{"compound": "clean m-HfO2(-111)", "system": "etch step CF3I(g) → CF3 (on 1 Hf and 1 O) + I (on 2 Hf) (CF3I breaking its C-I bond), surface unit cell of 1.31 nm²", "method": "r2SCAN+rVV10", "atomic charge of the reacting Hf atom at the transition state from Bader analysis [e]": 2.68, "atomic charge of the reacting O atom at the transition state from Bader analysis [e]": -1.14, "atomic charge of the reacting C atom at the transition state from Bader analysis [e]": 2.13, "atomic charge of the reacting I atom at the transition state from Bader analysis [e]": -0.33}